First-principles data

When the (110) surface of Fe2CoNi (P4/mmm) (8.2 Å film) is calculated with MACE-MPA-0 (machine-learned potential), the surface energy is 2.17 J/m2.
When Ge1 In2 O7 Si1 (Cm) is calculated with AM05, the theoretical widest gap near the Fermi level is 2.572 eV and the theoretical gap between filled and empty levels is 2.572 eV.
We ran PBE on the (001) surface of Al2Ge2O7 (C2/c) (9.1 Å film) (remark: doubtful: it includes the strain energy of another functional's geometry) and found that its surface energy is 1.12 J/m2.
When a neutral Ru vacancy in RuCoAl2 (P4/mmm) (32-atom cell, from the pure elements) is calculated with SevenNet-l3i5 (machine-learned potential), the formation energy is 1.10 eV.
Experiment gives bulk ZnS (2H, P63mc) a band gap of 3.91 eV (2 K, gap at Gamma). When a (10-10)-oriented wurtzite ZnS surface (P6_3mc) (13.1 Å thick film) is calculated with HSE06@PBE, the theoretical smallest direct gap is 3.426 eV.
We ran PBEsol on a (11-20)-oriented As2 Ga3 N1 surface (P3m1) (7.5 Å thick film) and found that its surface energy is 0.30 J/m2.
We ran PBE on a two-dimensional (2D) nanosheet of ordered Hf3TaTe0.5S0.5Se7 and found that its density of states within about 0.4 eV of the Fermi level is 0.304 states/eV per atom.
When Ba1 Nb3 O9 Sr2 (P-3m1) is calculated with MACE-MPA-0 (machine-learned potential), the transverse speed of sound in a polycrystal is 3.534 km/s and the elastic Debye temperature is 490.2 K.
When a neutral V_Ni center in Na2 Ni1 O2 (Immm) (35-site supercell, all Δμ = 0 relative to the elemental phases) is calculated with r²SCAN+rVV10 (remark: doubtful: it includes the strain energy of another functional's geometry), the formation energy is 3.29 eV.
We ran LDA on TiSiO4 (Cmmm) and found that its theoretical widest gap near the Fermi level is 0.881 eV and its theoretical gap between filled and empty levels is 0.881 eV.
We ran LDA on a neutral Te_Ga center (site 4 of 4) in ordered GaTe0.25Se0.25S0.5 (P3m1) (32-site supercell, all Δμ = 0 relative to the elemental phases) (remark: doubtful: it includes the strain energy of another functional's geometry) and found that its formation energy is 2.90 eV.
When the (010) surface of SrGa2In2 (Imm2) (9.8 Å film) is calculated with PBE, the theoretical band gap is 0.00 eV.
When O4 Ti1 V1 (Pc) is calculated with PBEsol, the mean distance from Ti to its 6 nearest neighbours is 1.964 Å.
We ran PBEsol on a thin film exposing the (111) face of Au (thickness ≈ 12 Å, Pd substituted for the outermost Au) (remark: doubtful) and found that its density of states within about 0.2 eV of the Fermi level is 0.585 states/eV per atom.
When the (100) surface of Na2TeO3 (Pma2) (5.3 Å film) is calculated with PBE, the surface energy is 0.34 J/m2.
We ran PBE on ordered Al0.75Ga0.25Sb (P-43m) and found that its transverse speed of sound in a polycrystal is 2.572 km/s and its elastic Debye temperature is 273.1 K.